Calculated properties

Calculations on a vacant Al site (Va_Al) in theta-Al2O3 (charge -2, spin 1/2, on the Al site with 4 O at a mean 1.77 Å, about Cs symmetry, nucleus: Al with 4 O at 1.75 to 1.77 Å, 4.31 Å from the atom with the most spin, mean of 2 alike) with DFT-HSE06 (remark: the isotropic part lacks core polarization) yield a smallest-magnitude principal component of A(²⁷Al) of 0.33 MHz, an intermediate-magnitude principal value of the ²⁷Al hyperfine tensor of 0.39 MHz and a ²⁷Al principal hyperfine constant Aii (largest in magnitude) of 1.44 MHz.

Calculations on O on N's site next to a vacancy of N in wurtzite AlN (P63mc) (charge -1, spin 1/2, about Cs symmetry, nucleus: Al with 3 N at 1.92 to 1.93 Å and 1 Al at 2.61 Å, 2.61 Å from the atom with the most spin) with DFT-HSE06 (remark: the isotropic part lacks core polarization) yield a smallest-magnitude principal component of A(²⁷Al) of -36.3 MHz, an intermediate-magnitude principal value of the ²⁷Al hyperfine tensor of -40.7 MHz and a ²⁷Al principal hyperfine constant Aii (largest in magnitude) of -44.6 MHz.